First-principles data

crystal & case & functional & d(Sb–Sb) at the TS (bond formed) [angstrom] & d(Si–O) at the TS (bond formed) [angstrom] & transition-state interatomic distance of the Sb–Si bond broken in the reaction [angstrom] & transition-state interatomic distance of the Sb–O bond broken in the reaction [angstrom] & lower bound on the imaginary mode frequency at the first-order saddle point [cm-1] \\
\hline
OH-terminated α-cristobalite SiO$_2$(101), 4.9 single SiOH/nm² & reaction O-Sb(OEt)2* + Sb(SiMe3)3 → O-Sb(OEt)(Sb(SiMe3)2)* + SiMe3(OEt) (ligand swap with a co-reactant; following O-H* + Sb(OEt)3 → O-Sb(OEt)2* + EtOH; the grafted Sb is bonded to one O of the surface), in-plane supercell area 1.63 nm² & r²SCAN+rVV10 & 3.07 & 1.88 & 3.13 & 2.12 & 73 \\